According to HSE06+D3, Bi4TlO4Cl7 [Cc, no. 9] has a net moment of 0.00 μB/atom.
According to r2SCAN, Ga2ZnRuNi2 [P4/mmm, no. 123] has a net moment of 0.00 μB/atom.
At the BEEF-vdW level, Ga6ZrDy [Fm-3m, no. 225] (remark: 4f moments left out) shows a net moment of 0.00 μB/atom.
According to r²SCAN+rVV10, PrRbSe2 [R-3m, no. 166] (remark: 4f moments left out) has a net moment of 0.00 μB/atom.